Computed values

DFT-PBEsol run on Nb4AlC2P (space group P-6m2), neutral C-on-P antisite, 32-atom cell, from the pure elements finished: formation enthalpy = 2.2 eV
rVV10 run on Nb2Mo2S3Se5 (space group P3m1), Cr substituting for Nb (site 2 of 2), 1 in 6 finished: cell length a = 3.365 Å, lattice parameter c = 25.49 Å, average of the 6 shortest interatomic distances from the doping site = 2.465 Å, atomic volume change ΔΩ/Ω0 = -1.037 %